NiVO3 (Cc) | r2SCAN+U | lead of the best altermagnetic order over the best other: -13.8 meV per magnetic atom